First-principles data

Ti5WRu4 in P4/mmm, at 2 GPa / r²SCAN / a-axis lattice constant: 3.069 Å / c-axis lattice parameter: 15.54 Å / calculated density: 9.388 g cm⁻³ / mean nearest-neighbor separation: 2.657 Å / shortest W nearest-neighbour distance: 2.717 Å / longest W–X distance (X = first-shell neighbor): 3.195 Å
Ca3Ni7SiGe in R3m / r²SCAN / mean atomic volume: 14.8 Å³/atom
ordered LaNiSn0.5Si0.5As in P4mm, +1% isotropic strain within the (001) plane / GGA-PBEsol / DOS within ~0.2 eV of EF: 0.637 states/eV per atom / E(ε) − E(0): 1.927 meV atom⁻¹ / mean in-plane stress σ∥ (positive = tensile): 1.472 GPa
PbHg3SSe3 in P3m1, -1.5% isotropic strain within the (0001) plane / vdW-DF / E(ε) − E(0): 2.782 meV atom⁻¹ / mean in-plane stress σ∥ (positive = tensile): -0.885 GPa
SrBi2TiO6 in R3, at 3 GPa / HSE / a-axis lattice constant: 5.858 Å / c-axis lattice parameter: 14.55 Å / calculated density: 7.481 g cm⁻³ / mean nearest-neighbor separation: 2.077 Å / shortest Bi nearest-neighbour distance: 2.193 Å / longest Bi–X distance (X = first-shell neighbor): 2.404 Å
helium in Fm-3m, at 4 GPa / rVV10 / VRH Poisson's ratio: 0.338
GdYO4 in Cm, in the unit cell of LuYO4 / r²SCAN (remark: doubtful) / electron effective mass: 1.72 m₀
Ni5Al6 in Immm, -1% isotropic strain within the (001) plane / GGA-PBEsol / mean atomic volume: 12.3 Å³/atom
Fe3Ni7 in C2/m / MEAM (force field) (remark: without LO-TO splitting) / highest phonon wavenumber at q = 0 (without LO–TO splitting): 297 cm-1
Pb3Sn2HgSe6 in C2/m / WC / DOS within ~0.4 eV of EF: 0.187 states/eV per atom
TiVNi8 in Pmmm / r²SCAN / ΔEf: -0.12 eV atom⁻¹
MgScNO in Pbcm, at 6 GPa / HSE / a-axis lattice constant: 7.251 Å / cell parameter along the b axis: 6.021 Å / c-axis lattice parameter: 4.345 Å / calculated density: 3.476 g cm⁻³ / mean nearest-neighbor separation: 2.023 Å / shortest N nearest-neighbour distance: 2.060 Å
HgZn3Se3Te in P3m1 / Stillinger-Weber (force field) / mean atomic volume: 25.2 Å³/atom
BaAs2O6 in C2/c, under uniaxial strain of +1.5% in the [001] direction, other dimensions fixed / GGA-PBEsol / electron effective mass: 0.48 m₀
BaFeN3 in Pmc21 / mBEEF / mean atomic volume: 17.7 Å³/atom
PdIn3 in Pmmn / PET-OMat-S (machine-learned potential) / mean atomic volume: 23.3 Å³/atom
Ba2SrAl2SnO9 in P-3m1, +0.75% isotropic strain within the (0001) plane / r²SCAN / strain component in the direction normal to (0001): -0.505 %
C8H6Se2 in P21/c, at 1.5 GPa / rVV10 / mean atomic volume: 11.1 Å³/atom
LiGaCl4 in I-4, at 0.5 GPa / HSE06+BSE / binding energy Eb of the lowest-energy direct exciton: 1.928 eV / spectral position of the lowest-energy bright exciton: 4.772 eV / index of refraction n at a wavelength of 589 nm accounting for electron-hole attraction: 1.777
Ru4RhNi in P3m1 / DFT-LDA / DOS within ~0.2 eV of EF: 1.045 states/eV per atom
indium beta-alumina (InAl11O17), -1% isotropic strain within the (10-10) plane / GGA-PBEsol / mean atomic volume: 10.6 Å³/atom
VCo in Pm-3m, +3% axial strain in the [111] direction / HSE03 / calculated band gap: 0.00 eV
Cd2HgSe2Te in Cm / GGA-PBEsol / ΔEf: -0.38 eV atom⁻¹
BaLaCoRuO6 in I-4 / r²SCAN / magnetic moment per atom: 0.60 μB per atom